bare Ru(0001) versus 4H-SiC(0001), with one H on each top Si atom, initial uptake of tricarbonyl(2,3-dimethylbutadiene)ruthenium with no inhibitor, 10 Pa precursor partial pressure by transition-state theory on rev-vdW-DF2//r²SCAN+rVV10 (no better than guessing on published processes) (remark: this method missed its lab check on sticking probabilities; first steps on ideal surfaces, not a film's selectivity; this approach missed its lab check on selectivity; uptake on Ru(0001) may be too high) => log10 relative uptake rate of Ru(0001) with respect to the H-terminated surface of SiC at 150 °C 20.6, log10 relative uptake rate of Ru(0001) with respect to the H-terminated surface of SiC at 250 °C 17.5, log10 relative uptake rate of Ru(0001) with respect to the H-terminated surface of SiC at 350 °C 15.3